Computed values

Calculations on a surface Hf atom (bonded to 4 F and 4 O; 2.3 Å below the adsorbate-free surface's top heavy atom) beside intact adsorbed iPrOH on fluorinated monoclinic HfO$_{2}$($\bar{1}$11) surface (18.3 F/nm²) (coverage 0.76 per nm²) with HSE06 ΔSCF on r2SCAN+rVV10 geometries (remark: its lab check passed, but had no case like this; the surface is metastable, as it has a lower form; its calibration, in a metal, may not carry over; a bond of the surface opens; less sure for a transition metal in a compound) yield a Hf 4f7/2 core ionization energy (relative to the vacuum level of the surface with no adsorbate, calibrated using one experimental peak) of 24.96 eV.
With PBEsol ΔSCF on r2SCAN+rVV10 geometries, we obtain for a Hf atom (bonded to 4 F, and to 2 O of the surface) of intact adsorbed HfF4 on amorphous SiO$_{2}$ with a surface OH density of 4.1 nm⁻² (coverage 0.69 per nm²) (remark: its lab check passed, but had no case like this; one small patch, and a learned potential made the glass; the surface is metastable, as it has a lower form; its calibration, in a metal, may not carry over; less sure for a transition metal in a compound) a Hf 4f7/2 core ionization energy (relative to the vacuum level of the surface with no adsorbate, calibrated using one experimental peak) of 22.84 eV.